Calculated properties

[r²SCAN+rVV10] W(110) (clean surface), inhibitor layer of hexamethyldisilazane (bound by SiMe3(NHSiMe3) → Si2C6H18N* + ½ H2), 1.48 nm² surface unit cell (remark: this method missed its lab check on layers' densities and losses): reaction energy per newly adsorbed molecule as the surface density rises from 0 to 0.7 molecules/nm² = -1.58 eV, reaction energy per newly adsorbed molecule as the surface density rises from 0.7 to 1.3 molecules/nm² = -1.44 eV
[r²SCAN+rVV10] bare Cu(111), inhibitor layer of trimethoxy(propyl)silane (bound by Si(nPr)(OMe)3 → SiC6H15O3* + ½ H2), 1.48 nm² cell (remark: this method missed its lab check on layers' densities and losses; this layer may not form): reaction energy per newly adsorbed molecule as the surface density rises from 0 to 0.7 molecules/nm² = -0.35 eV, reaction energy per newly adsorbed molecule as the surface density rises from 0.7 to 1.3 molecules/nm² = -0.28 eV
[rev-vdW-DF2] unmodified HfO₂(1̄11) in the monoclinic phase, ordered monolayer of the carboxylic acid C19H38O2 (R-COOH → RCOO* + H*, R = octadecyl, H* on a surface anion) (remark: not checked against measurements; a small difference, which magnifies errors): grafting energy per additional molecule between grafting densities of 2.29 and 4.58 nm⁻² (negative = favourable) = -3.1 eV
[r²SCAN+rVV10] amorphous Al₂O₃ surface with an OH density of 7.2 nm⁻², inhibitor layer of 1-octanethiol (bound by OctSH + OH* → C8H17S* + H2O), 1.11 nm² surface unit cell (remark: this method missed its lab check on layers' densities and losses; one patch of a glass that a learned potential made; the slab has a lower form): reaction energy per newly adsorbed molecule as the surface density rises from 0 to 0.9 molecules/nm² = -0.32 eV, reaction energy per newly adsorbed molecule as the surface density rises from 0.9 to 1.8 molecules/nm² = -0.13 eV, reaction energy per newly adsorbed molecule as the surface density rises from 1.8 to 2.7 molecules/nm² = -0.13 eV, reaction energy per newly adsorbed molecule as the surface density rises from 2.7 to 3.6 molecules/nm² = 0.03 eV
[BEEF-vdW on rev-vdW-DF2 geometries] bare rutile SnO2(110), ordered monolayer of the thiol C18H38S (R-SH → RS* + H*, R = octadecyl, H* on a surface anion) (remark: not checked against measurements; sensitive to the slab's thickness; a small difference, which magnifies errors; at one density or more, the slab's gap closes, so charge may pass between its sides): grafting energy per additional molecule between grafting densities of 3.11 and 4.66 nm⁻² (negative = favourable) = -0.7 eV
[optB88-vdW//r²SCAN+rVV10] TiN (100), bare, inhibitor layer of butyltrihydroxysilane (bound by Si(nBu)(OH)3 → SiC4H11O3* + ½ H2), 1.78 nm² surface unit cell (remark: r2SCAN+rVV10 missed its lab check on layers' densities and losses; its electronic state is in doubt): reaction energy per newly adsorbed molecule as the surface density rises from 0 to 0.6 molecules/nm² = -2.54 eV, reaction energy per newly adsorbed molecule as the surface density rises from 0.6 to 1.1 molecules/nm² = -3.25 eV, reaction energy per newly adsorbed molecule as the surface density rises from 1.1 to 1.7 molecules/nm² = -3.12 eV, reaction energy per newly adsorbed molecule as the surface density rises from 1.7 to 2.2 molecules/nm² = -3.18 eV, reaction energy per newly adsorbed molecule as the surface density rises from 2.2 to 3.4 molecules/nm² = -2.86 eV, reaction energy per newly adsorbed molecule as the surface density rises from 3.4 to 3.9 molecules/nm² = -3.08 eV
[rev-vdW-DF2] hydroxylated α-quartz SiO₂(0001) (9.7 geminal silanols/nm²), ordered monolayer of the silanetriol C11H26O4Si (O-H* + R-Si(OH)3 → O-Si(OH)2R* + H2O, R = 11-hydroxyundecyl) (remark: not checked against measurements; the silanes aren't cross-linked; a small difference, which magnifies errors; at one density or more, includes a rearrangement of the surface): grafting energy per additional molecule between grafting densities of 3.25 and 4.87 nm⁻² (negative = favourable) = -1.4 eV
[ωB97M-V//r²SCAN+rVV10] amorphous Si₃N₄ with surface densities of 4.3 NH₂ and 4.3 NH per nm², inhibitor layer of benzotriazole (bound by benzotriazole + NH2* → C6H4N3* + NH3), 1.16 nm² surface unit cell (remark: r2SCAN+rVV10 missed its lab check on layers' densities and losses; one patch of a glass that a learned potential made; the slab has a lower form): reaction energy per newly adsorbed molecule as the surface density rises from 0 to 0.9 molecules/nm² = -0.54 eV, reaction energy per newly adsorbed molecule as the surface density rises from 0.9 to 1.7 molecules/nm² = -0.45 eV, reaction energy per newly adsorbed molecule as the surface density rises from 1.7 to 2.6 molecules/nm² = -0.22 eV, reaction energy per newly adsorbed molecule as the surface density rises from 2.6 to 3.4 molecules/nm² = -0.09 eV, reaction energy per newly adsorbed molecule as the surface density rises from 3.4 to 4.3 molecules/nm² = 0.22 eV